Calculated properties

| Formula | Space group | Case | Functional | Result |
|---|---|---|---|---|
| Y2Fe3Si | P63/mmc | (10-10) surface, 4.4 Å film | DFT (r2SCAN) | average DOS within approximately ±0.2 eV of the Fermi level 0.816 states/eV per atom; near-EF spin polarization -37.98 % |
| CuSiAsS(11-20) surface | R3m, no. 160 | 3.8 Å thick film | r2SCAN+SOC | ionization potential 5.49 eV |